| Crystal | Case | Functional | Remark | Result |
|---|---|---|---|---|
| the aqueous equilibrium [SnCl2(H2O)2] ⇌ [SnCl2(OH)]⁻ + H2O + H⁺ | - | PBE0-D3(BJ)/SMD//B3LYP-D4 with no outer waters and a literature proton hydration energy | the same calculation in ωB97M-V/SMD missed its lab check; the method's mean absolute error on like measurements is 4.1 log units | pKa value at 25 °C 4.6 |
| acid-base equilibrium [Ge(HO2)(OH)4]⁻ + H2O ⇌ H⁺ + [Ge(HO2)(OH)5]²⁻ in water | ligand, in any protonation state: peroxide | r²SCAN-D4/SMD//B3LYP-D4 with 12 explicit outer waters | the same calculation in ωB97M-V/SMD missed its lab check; the method's mean absolute error on like measurements is 2.6 log units | pKa value at 25 °C 8.1 |
| solution-phase equilibrium [Ni(C2H7O7P2)(H2O)5]⁺ ⇄ [Ni(C2H6O7P2)(H2O)4] + H⁺ + H2O (solvent: water) | ligand, in any protonation state: 1-hydroxyethane-1,1-diphosphonate | PBE0-D3(BJ)/SMD//B3LYP-D4 with no outer waters and a literature proton hydration energy | the same calculation in ωB97M-V/SMD missed its lab check; the method's mean absolute error on like measurements is 4.1 log units | pKa value at 25 °C -3.1 |
| dissociation of [Ni(H2O)6]³⁺ into [Ni(OH)(H2O)5]²⁺ and H⁺ in water | - | ωB97M-V/SMD//B3LYP-D4 with 12 explicit outer waters | this method missed its lab check; the method's mean absolute error on like measurements is 1.6 log units; a ligand is largely a radical, so the oxidation state is only formal | pKa value at 25 °C -2.4; ΔrG⦵(25 °C) -13.7 kJ/mol |
| solution-phase equilibrium [Pb(OH)(H2O)4]⁺ ⇄ [Pb(OH)2(H2O)2] + H⁺ + H2O (solvent: water) | - | PBE0-D3(BJ)/SMD//B3LYP-D4 with no outer waters and a literature proton hydration energy | the same calculation in ωB97M-V/SMD missed its lab check; the method's mean absolute error on like measurements is 4.1 log units | pKa value at 25 °C 9.7 |
| [Sn(NH3)(H2O)5]²⁺ = [Sn(NH3)(OH)(H2O)3]⁺ + H2O + H⁺ (aqueous) | - | ωB97M-V/C-PCM//B3LYP-D4 with no outer waters and a literature proton hydration energy | the same calculation in ωB97M-V/SMD missed its lab check | pKa value at 25 °C -2.9 |
| dissociation of [In(NH3)(H2O)5]³⁺ into [In(NH3)(OH)(H2O)4]²⁺ and H⁺ in water | - | ωB97M-V/SMD//B3LYP-D4 with 12 explicit outer waters | this method missed its lab check; the method's mean absolute error on like measurements is 1.6 log units | pKa value at 25 °C 3.2; ΔrG⦵(25 °C) 18.5 kJ/mol |
| the aqueous equilibrium [GaCl3(H2O)] ⇌ [GaCl3(OH)]⁻ + H⁺ | - | PBE0-D3(BJ)/SMD//B3LYP-D4 with no outer waters and a literature proton hydration energy | the same calculation in ωB97M-V/SMD missed its lab check; the method's mean absolute error on like measurements is 4.1 log units | pKa value at 25 °C -1.4 |